{"formula": "YZn2Ga2", "sg": "I4/mmm", "case": "(100) surface, 12.1 Å film", "xc": "DFT (LDA)", "remark": "doubtful: it includes the strain energy of another functional's geometry", "surface energy γ [J m⁻²]": 1.3}
{"formula": "VMo4", "sg": "R-3m", "case": "(0001) surface, 8.9 Å film", "xc": "r2SCAN+SOC", "remark": "doubtful: it includes the strain energy of another functional's geometry", "surface energy γ [J m⁻²]": 3.3}
{"formula": "MgCdTe2", "sg": "R3m", "case": "(11-20) surface, 9.2 Å film", "xc": "HSE12", "remark": "doubtful: it includes the strain energy of another functional's geometry", "surface energy γ [J m⁻²]": 0.3}
{"formula": "(10-10) trigonal As2SSc3 surface", "sg": "P-3m1", "case": "6.5 Å thick", "xc": "DFT-HSE06", "remark": "doubtful: it includes the strain energy of another functional's geometry", "surface energy γ [J m⁻²]": 1.9}
{"formula": "(110) tetragonal AgPd2W surface", "sg": "P4/mmm", "case": "7.9 Å thick", "xc": "MS1", "remark": "doubtful: it includes the strain energy of another functional's geometry", "surface energy γ [J m⁻²]": 2.0}
{"formula": "(11-20) trigonal C2SiTi surface", "sg": "P3m1", "case": "8.1 Å thick", "xc": "DFT-r2SCAN", "surface energy γ [J m⁻²]": 2.0}
{"formula": "TiCo", "sg": "Pnma", "case": "(100) surface, 7.8 Å film", "xc": "MACE-MPA-0 (machine-learned potential)", "surface energy γ [J m⁻²]": 2.3}
{"formula": "(001) tetragonal AgAl8 surface", "sg": "I4/mmm", "case": "8.0 Å thick", "xc": "TM", "remark": "doubtful: it includes the strain energy of another functional's geometry", "surface energy γ [J m⁻²]": 1.3}
{"formula": "(010) orthorhombic ordered Zr0.6Ti0.4N surface", "sg": "Immm", "case": "6.7 Å thick", "xc": "DFT (LDA)", "remark": "doubtful: it includes the strain energy of another functional's geometry", "surface energy γ [J m⁻²]": 1.8}
{"formula": "(010) orthorhombic BaGaPd2 surface", "sg": "Pmmn", "case": "13.9 Å thick", "xc": "DFT-PBEsol", "surface energy γ [J m⁻²]": 1.1}
{"formula": "orthorhombic PbO (lead(II) oxide)", "sg": "P212121", "case": "(100) facet, 7.9 Å thick", "xc": "DFT-HSE06", "surface energy γ [J m⁻²]": 0.2}
{"formula": "(010) monoclinic C2OZr3 surface", "sg": "C2/m", "case": "9.8 Å thick", "xc": "HISS", "remark": "doubtful: it includes the strain energy of another functional's geometry", "surface energy γ [J m⁻²]": 2.5}